First-principles data

We ran r2SCAN on the (001) face of K$_{4}$(H$_{6}$TeO$_{6}$)(P$_{4}$O$_{12}$)·2H$_{2}$O (space group C2/c) (top layer H, then O, KHO (out of KH$_{2}$O$_{3}$) and OP, from the bulk band edges) and found that its ionization potential is 7.17 eV.
When the (001) face of SrCu$_{4}$S$_{3}$ (space group Cmcm) (top layer SrS, then Cu, from the bulk band edges) is calculated with HSE06, the ionization potential is 3.81 eV.
We ran HSE06 on the (11-1) surface of Ni3Se4O10Cl2 (space group C2/m) (ending in Cl over Ni, from the bulk band edges) and found that its ionization potential is 7.45 eV.
We ran HSE06 on the (010) face of ordered CdTe$_{0.75}$S$_{0.25}$ (space group Pmm2) (top layer CdTe, then CdS, from the bulk band edges) and found that its ionization potential is 5.81 eV.
When the (0001) face of ordered MoSe$_{0.5}$S$_{1.5}$ (space group P-6m2) (top layer Se, then Mo, from the bulk band edges) is calculated with HSE06, the ionization potential is 5.59 eV.
When the (001) surface of La2CuO4 (space group Cmce) (ending in half a plane of O over O, from the bulk band edges) is calculated with r2SCAN, the ionization potential is 4.56 eV.
We ran HSE06 on the (10-17) face of ilmenite lithium metaniobate (top layer O, then a half layer of Li, O and Nb$_{2}$O$_{2}$, from the bulk band edges) and found that its ionization potential is 8.41 eV.
We ran r2SCAN on the (001) face of barium metatantalate (space group Pmma) (top layer a half layer of O, then O, from the bulk band edges) and found that its ionization potential is 6.96 eV.
We ran r2SCAN on the (100) face of hafnium(IV) sulfide (space group Fd-3m) (top layer HfS$_{2}$, then HfS$_{2}$, from the bulk band edges) and found that its ionization potential is 6.25 eV.
We ran HSE06 on the (001) face of Cu$_{3}$Ti$_{2}$Ta$_{2}$O$_{12}$ (space group C2/m) (top layer 2 O, then O, from the bulk band edges) and found that its ionization potential is 8.18 eV.
When the (10-11) face of Li$_{8}$PtO$_{6}$ (space group R-3) (top layer Li, then O, from the bulk band edges) is calculated with HSE06, the ionization potential is 4.68 eV.
We ran HSE06 on the (101) face of Ag$_{2}$CuPS$_{4}$ (space group I-4) (top layer a half layer of Ag, then S, from the bulk band edges) and found that its ionization potential is 5.84 eV.